DFT results

r2SCAN+rVV10 predicts that Ba7Bi2SbO2 [I4/mmm] has an electronic density of states N(E<sub>F</sub>) with SO coupling of 0.38 per eV per atom. r2SCAN meta-GGA predicts that Sc<sub>4</sub>Co<sub>3</sub>Pd [P4/mmm] has a fractional change in magnetic moment per fractional change in volume of 1.69 and a bulk modulus −V(∂P/∂V) of 104 GPa.